Sn₃PbS₃Se in Pmmm / PET-OMat-S (machine-learned potential) (remark: doubtful: the cell and its end members may not have kept one structure) / alloy formation enthalpy from the Pmmm parent compounds Pb₄S₃Se and Sn₄S₃Se 0.471 meV per atom